Computed values

compound  space group  case  method  remark  result
clean (100)-oriented TiN surface  -  MoF6 adsorbed on a full inhibitor layer of acetylacetone (enol) (bound by Hacac → C5H7O2* + ½ H2; 3.4 per nm²), less one molecule per cell,, cell footprint 1.78 nm², gas pressure set to 10 Pa  transition-state theory on r²SCAN+rVV10  not checked against measurements; with estimated vibrations  log10 of the equilibrium fractional coverage by the intact molecule, ignoring reactions (400 °C) 0.0
gaseous Hf(O)H2  -  name: dihydridooxohafnium  PBE0-D3(BJ)//ωB97X-D3(BJ)  not checked against measurements  vertical ionization energy 10.19 eV; adiabatic ionization energy (the cation is rearranged) 7.29 eV; vertical electron affinity 1.43 eV; adiabatic electron affinity 1.46 eV; anion vertical detachment energy 1.58 eV
Ge interstitial in a-Ta36Si14N50  -  optimized from starting points in the largest free-volume pockets, avg. over sites  PBEsol on r²SCAN geometries  not checked against measurements; a learned potential made the glass; the glass settled further at some sites  solution energy (against bulk Ge) 0.70 eV
the reaction CH3O* → CH3* + O* on Al-terminated Al3Ti(110)  -  -  RPBE//rev-vdW-DF2  -  activation barrier from the adsorbed reactant 1.10 eV
CH2CHCHO on the (111) surface of copper  -  -  optB88-vdW//rev-vdW-DF2  the same calculation in rev-vdW-DF2 missed its lab check  adsorption energy (negative if bound) -0.80 eV; formation energy (against CH4(g), H2O(g) and H2(g)) 3.68 eV
a-Al2O3 (7.2 OH/nm²)  -  reaction O-H* + SiH3Cl → O-SiH2Cl* + H2, cell footprint 1.11 nm², gas pressure set to 10 Pa  transition-state theory on r²SCAN+rVV10  this method missed its lab check on sticking probabilities; a higher saddle may lie on the way; includes a surface proton's move; one patch of a glass that a learned potential made; other bonds change too; the slab has a lower form; with estimated vibrations  log10 of the prefactor of the reaction from the adsorbed state in s⁻¹ (250 °C) 12.5; log10 of the rate constant of the reaction from the adsorbed state in s⁻¹ (250 °C) 3.1
InP  #216  [100] tensile test at a constant confining pressure of 8 GPa, other stresses relaxed, stress and strain measured from the hydrostatically compressed state  DFT (r2SCAN)  -  transverse strain (along [010], at 1% tensile strain) -0.4 %; transverse strain (along [010], at 2.5% tensile strain) -1.0 %; transverse strain (along [010], at 5% tensile strain) -2.0 %; transverse strain (along [010], at 7.5% tensile strain) -2.9 %; transverse strain (along [010], at 10% tensile strain) -3.7 %; transverse strain (along [010], at 12.5% tensile strain) -4.5 %
Si(111) terminated with 1 ML H (one per top Si atom) and loaded with 5.2 HCl/nm²  -  reaction HCl(g) → HCl(surface, split or whole), 1.15 nm^2 surface supercell  (RPA+rSE)@PBEsol//r²SCAN+rVV10  r2SCAN+rVV10 missed its lab check on metals; a rebuilt layer, which a real surface needn't reach  mean reaction energy (from zero up to this coverage) -0.73 eV